{"compound": "Pt6Ge3Si", "space_group": "Amm2", "method": "PET-OMat-S (machine-learned potential)", "wavenumber of the lowest-lying optical phonon at the Brillouin zone centre (negative if imaginary) [cm-1]": 52.48}
{"compound": "La3AgAl3Ge2 (lanthanum silver aluminum germanide)", "space_group": "P-62m", "method": "SevenNet-0 (machine-learned potential)", "wavenumber of the lowest-lying optical phonon at the Brillouin zone centre (negative if imaginary) [cm-1]": 43.56}